[r²SCAN (our DFT code, on VASP's structure, k points: 4)] B substituting for Si in plane 4 (site 1, 4 Si neighbors) at the a-Ti₀.₅₀Si₀.₅₀/Si interface, sample 23: segregation energy from the bulk = -0.51 eV, shift of the electron barrier = 0.600 eV
[PET-MAD (a learned potential, grain ang: 20, relaxed ang: 14)] a Σ5(310) grain boundary in Mo with O in hole 1, in a 2-fold cell: segregation energy per defect = -1.97 eV, boundary energy = 0.62 J/m², excess volume = 0.303 Å
[r2SCAN] (112̄3) boundary between ruthenium grains with S inserted in cavity 1 and O in cavity 2: excess volume = 0.832 Å, specific resistance = 0.852 fΩ m²
[RPA (VASP)] oxygen adsorbed on a Cu bilayer on Ni(111) at a strain of +6%: O adsorption energy from 1/2 to 1 ML = 0.91 eV